DFT results

With r2SCAN, we obtain for La4SeS4 [C2/m] a mean bond length between the La site and its 6 nearest neighbours of 2.953 angstrom. With HSE06+D3, we obtain for ZrSnBr6 [C2/m] an average volume per atom of 34.5 Å³ per atom. Calculations on ordered W0.75Mo0.25O3 [Pmm2] (biaxially strained by +1% in the (010) plane, cell otherwise fixed) with SevenNet-l3i5 (machine-learned potential) yield a total energy per atom referenced to zero strain of 3.032 meV per atom and a mean in-plane stress (negative in compression) of 3.247 GPa. Calculations on WRbCsO4 [I-4] with PBEsol yield a low-frequency dielectric constant of 4.3. With TASK, we obtain for Sn2As2Te5 [P-3m1] (remark: doubtful: the gap is so narrow that the bands may be inverted) a me* of 0.06 m_0. With MACE-MPA-0 (machine-learned potential), we obtain for Ta3VB4 [Pmm2] a lowest Γ-point phonon frequency excluding acoustic modes (imaginary reported as negative) of 120.3 cm^-1. Calculations on ZrNbSi2Bi2 [P4mm] (+1.2% uniaxial deformation along [001]) with r2SCAN (remark: doubtful) yield a mean density of states in a window of roughly ±0.2 eV centred on EF of 0.296 states/eV per atom. With EAM (force field), we obtain for Ni3Pd3Pt2 [Pmmm] a lowest Γ-point phonon frequency excluding acoustic modes (imaginary reported as negative) of 85.45 cm^-1.